{"formula": "Hf2V2SiGe", "sg": "Fmm2, no. 42", "xc": "r2SCAN meta-GGA", "volume per atom [Å³ per atom]": 16.1}
{"formula": "Ag2PbSiO4", "sg": "I-4, no. 82", "case": "pressurized to 16 GPa", "xc": "evGW@r2SCAN", "theoretical band gap [eV]": 2.18}
{"formula": "LiY2Cu2", "sg": "P4/mbm", "case": "at 4 GPa", "xc": "DFT (PBEsol)", "volume per atom [Å³ per atom]": 19.4}
{"formula": "K2MnS2", "sg": "Ibam, no. 72", "case": "+1.5% [100] uniaxial strain", "xc": "r2SCAN meta-GGA", "theoretical band gap [eV]": 1.90}